polar orthorhombic (Pca21) ZrO2, (101) film at 0% biaxial strain, lowest unconstrained path found for polarization reversal in 32 formula units | HSE06 on r2SCAN+rVV10 geometries (remark: not checked against measurements; its saddle is one of uniform reversal) | ΔEsw (switching barrier): 41.3 meV per formula unit
lithium- and indium-codoped wurtzite ZnO, with 25% and 25% of cation sites occupied, respectively, fully relaxed, one Zn24Li12In12O48 SQS, lowest unconstrained polarization switching pathway found for 48 f.u. | DFT (r2SCAN) (remark: not checked against measurements) | ΔEsw (switching barrier): 24.1 meV per formula unit
wurtzite ZnO with Ca on 25% of the cation sites, (0001) film at +2% biaxial strain, one quasi-random Zn36Ca12O48 cell, lowest unconstrained path found for polarization reversal in 48 formula units | DFT (LDA) (remark: not checked against measurements) | ΔEsw (switching barrier): 36.0 meV per formula unit
Ba-substituted polar orthorhombic Hf0.5Zr0.5O2 with Ba on 3.12% of cation sites and 1.56% of the O sites vacant to compensate it, -1% biaxially strained (111) film, disorder represented by a single Zr16Hf15BaO63 SQS, concerted polarization flip via Pbcm as the oxygens pass between cations from one side of their plane to the other | DFT (LDA) (remark: not checked against measurements) | ΔEsw (switching barrier): 135.1 meV per formula unit | relative energy of the reversed state (initial state = 0, dopants not redistributed): -2.0 meV per formula unit | ferroelectric polarization Ps along c, half of the total reversal 2P_s: 62.6 μC/cm²